## gas-phase reaction GaCl2(SMe) → GaCl2 + SMe
r²SCAN-D4//PBE0-D3(BJ) results
remark: not checked against measurements
BDE at 298 K: 305.6 kJ/mol

## gas-phase reaction RhCp(cod) → RhCp + cod, cod: 1,5-cyclooctadiene
r²SCAN-D4//PBE0-D3(BJ) results
remark: not checked against measurements
BDE at 298 K: 382.0 kJ/mol

## gas-phase reaction ZrCl3(OtBu) → ZrCl2(OtBu) + Cl
CCSD(T)//PBE0-D3(BJ) results
remark: not checked against measurements
BDE at 298 K: 482.0 kJ/mol

## gas-phase reaction Cr(CO)5(PEt3) → Cr(CO)4(PEt3) + CO
r²SCAN-D4//PBE0-D3(BJ) results
remark: this method missed its lab check
BDE at 298 K: 196.8 kJ/mol

## the gas-phase reaction GeHF3 → GeF3 + H
ωB97M-V//PBE0-D3(BJ) results
BDE at 298 K: 353.2 kJ/mol
Gibbs free energy of reaction at 298 K and 1 bar: 317 kJ/mol
Gibbs free energy of reaction at 500 K and 1 bar: 292 kJ/mol
Gibbs free energy of reaction at 700 K and 1 bar: 267 kJ/mol

## gas-phase reaction Rh(acac)(C2H4)2 → Rh(acac)(C2H4) + C2H4, acac: acetylacetonato
ωB97M(2)//PBE0-D3(BJ) results
remark: not checked against measurements
BDE at 298 K: 188.3 kJ/mol

## the gas-phase reaction SbH2(NH2) → SbH2 + NH2
ωB97M(2)//PBE0-D3(BJ) results
remark: not checked against measurements
BDE at 298 K: 260.2 kJ/mol

## gas-phase reaction Co(hfac)2 → Co(hfac) + hfac, hfac: hexafluoroacetylacetonato
r²SCAN-D4//PBE0-D3(BJ) results
remark: not checked against measurements
BDE at 298 K: 441.9 kJ/mol